According to rVV10, rhombohedral MoS6V2 (R-3, No. 148) has a density of states within about 0.2 eV of the Fermi level of 0.628 states/eV per atom, a shear modulus (Hill average) of 32.04 GPa, a Young's modulus (Hill average) of 79.30 GPa, an elastic constant C11 of 165.9 GPa, an elastic constant C12 of 25.04 GPa and an elastic constant C13 of 22.99 GPa.

At the r²SCAN level, TaVSi2P2 (P4mm) shows a density of states within about 0.2 eV of the Fermi level of 0.238 states/eV per atom.

At the MS1 level, orthorhombic Mo3Nb2Ta (Amm2, No. 38) shows a density of states within about 0.2 eV of the Fermi level of 0.633 states/eV per atom.

According to DFT-LDA, BaPtSn (P-6m2) has a density of states within about 0.2 eV of the Fermi level of 0.754 states/eV per atom and a mean Fermi velocity of 4.485 10⁵ m/s.